Computed values

According to HSE, In5Cl3I2 in C2/m has a calculated band gap of 1.85 eV.